DFT results

r2SCAN+rVV10 run on Bi4Te5S [#8] finished: heat of formation = -0.28 eV/atom
DFT (r2SCAN) run on AgCuSe2O8 [#2] finished: ω_max = 903 cm^-1, average phonon frequency = 371 cm^-1, Debye temperature θD from the average phonon frequency = 712 K, largest gap in the phonon spectrum = 238 cm^-1, zero-point vibrational energy (ZPVE) = 69.0 meV atom⁻¹, cv at 298 K = 0.489 J/(g K)
r2SCAN with spin–orbit coupling run on AlCdSbS [#160] (remark: The undoped crystal's own electrons and holes change the coefficient by 10 μV/K or more up to 10¹⁸ per cm³ at 600 K and up to 10¹⁹ at 900 K, and the second set's often at heavier doping and lower temperature too. Those values hang on the gap, and on giving electrons and holes the same relaxation time. r2SCAN usually makes a gap too narrow. HSE06 gives these bands a gap of 0.83 eV) finished: thermoelectric power of the undoped crystal parallel to the a axis at 300 K = 99 μV/K, thermoelectric power of the undoped crystal parallel to the a axis at 600 K = 38 μV/K, thermoelectric power of the undoped crystal parallel to the a axis at 900 K = 18 μV/K, undoped thermopower at 300 K with ∇T along c = -866 μV/K, undoped thermopower at 600 K with ∇T along c = -511 μV/K, undoped thermopower at 900 K with ∇T along c = -389 μV/K
DFT (r2SCAN) run on Cu2YKO4 [#123], 600 K finished: third- to second-order force ratio F3/F2 in percent at classical thermal displacements = 27, percentage of the inverse lifetime of heat-carrying phonons due to four-phonon collisions = 14, coherences' conductivity κC as a percentage of total lattice thermal conductivity = 9
DFT (r2SCAN) run on ScY2SbO7 [#74], 300 K finished: median mean free path (MFP) of heat-conducting phonons = 17 nm, median speed of heat-carrying phonons = 3.8 km/s, median lifetime of the phonons responsible for heat conduction = 4.3 ps
HSE06 with spin–orbit coupling run on Ca4ZnO5 [I4], electrons finished: maximum S²σ/τ at 300 K = 2.6 ×10¹⁰ W/(m K² s), maximum S²σ/τ at 600 K = 7.3 ×10¹⁰ W/(m K² s), maximum S²σ/τ at 900 K = 13 ×10¹⁰ W/(m K² s)
DFT (r2SCAN) run on In2S3 [#148] finished: square root of the per-axis mean-square displacement (MSD) of In at 298 K = 0.104 Å, square root of the per-axis mean-square displacement (MSD) of S at 298 K = 0.099 Å
r2SCAN+rVV10 run on In2CaSe4 [#66] finished: ω_max = 256 cm^-1, average phonon frequency = 131 cm^-1, Debye temperature θD from the average phonon frequency = 251 K, largest gap in the phonon spectrum = 0 cm^-1, zero-point vibrational energy (ZPVE) = 24.3 meV atom⁻¹, cv at 298 K = 0.286 J/(g K)